Calculated properties

the asymmetric Σ51 (1 -4 0)/(-10 -2 7) grain boundary (48.9°) in bcc Mo with an interstitial O atom (MLIP stability rank 2/121 (rank 1 most stable), solute coverage 0.81 atoms/nm²) was studied in LAK + Landauer transport (remark: the same calculation in r2SCAN missed its lab check on pure metals' clean boundaries), where its RA_doped − RA_clean equals 0.041 fΩ m², its specific resistance equals 1.11 fΩ m², its mean reflection coefficient for electrons arriving from the (1 -4 0) grain equals 57.4 %, its mean reflection coefficient for electrons arriving from the (-10 -2 7) grain equals 55.4 % and its G/A (Landauer) equals 0.5094 ×10¹⁵ S/m². C_i at the asymmetric 64° GB (8 -9 1 12)/(3 2 -5 -18), hcp Ru (MLIP stability rank 44/106 (rank 1 most stable), solute coverage 0.8 atoms/nm²) was studied in PBEsol + Landauer transport (remark: the same calculation in r2SCAN missed its lab check on pure metals' clean boundaries), where its RA_doped − RA_clean equals 0.035 fΩ m², its specific resistance equals 0.726 fΩ m², its mean reflection coefficient for electrons arriving from the (8 -9 1 12) grain equals 54.6 %, its mean reflection coefficient for electrons arriving from the (3 2 -5 -18) grain equals 56.4 % and its G/A (Landauer) equals 0.7641 ×10¹⁵ S/m². the fcc Cu Σ13 (431)[-111] symmetric tilt GB with S at the boundary (substitutional at Cu site, 3.07 solute atoms/nm²) was studied in r2SCAN + Landauer transport (remark: this method missed its lab check on pure metals' clean boundaries; may not be converged), where its RA_doped − RA_clean equals 0.432 fΩ m², its specific resistance equals 0.573 fΩ m², its average electron reflection coefficient equals 39.8 % and its G/A (Landauer) equals 0.6948 ×10¹⁵ S/m². Within r2SCAN + Landauer transport, Si segregated at the fcc Rh Σ5 (210)[001] symmetric tilt GB (substitutional at Rh site, 1.24 solute atoms/nm²) (remark: this method missed its lab check on pure metals' clean boundaries; may not be converged) is found to have a RA_doped − RA_clean of 0.083 fΩ m², a specific resistance of 0.392 fΩ m², an average electron reflection coefficient of 48.1 % and a G/A (Landauer) of 1.225 ×10¹⁵ S/m². interstitially dissolved F at the Σ3 (111)[1-10] symmetric tilt grain boundary in CsCl-type RuAl (number of solute atoms per unit GB area = 1.62 nm⁻²) was studied in LAK + Landauer transport (remark: the same calculation in r2SCAN missed its lab check on pure metals' clean boundaries; may not be converged), where its RA_doped − RA_clean equals -0.22 fΩ m², its specific resistance equals 1.30 fΩ m², its average electron reflection coefficient equals 64.4 % and its G/A (Landauer) equals 0.4935 ×10¹⁵ S/m².